When a complex of a magnesium vacancy and a scandium-on-magnesium substitution in periclase (magnesium monoxide) (charge +2, spin 3/2, about C2v symmetry, nucleus: Mg with 6 O at 2.03 to 2.20 Å, 4.78 Å from the atom with the most spin, mean of 2 alike) is calculated with HSE06 (remark: the isotropic part lacks core polarization), the ²⁵Mg HFC principal component A_ii (smallest in magnitude) is 1.01 MHz, the intermediate-magnitude principal value of the ²⁵Mg hyperfine tensor is 1.69 MHz and the magnesium-25 hyperfine interaction along the principal axis of strongest coupling is 1.69 MHz.